Formula & Space group & System & Theory & Lowest zone-center optical phonon frequency (negative if imaginary) [cm-1] \\
\hline
Sn2As2Te5 & Cm & on the lattice of Sn2Sb2Te5 & r2SCAN & -90.69 \\
CdI2-type silicon disulfide & - & +3% (0001) biaxial strain, out-of-plane dimension fixed & r2SCAN+D3(BJ) & 236.0 \\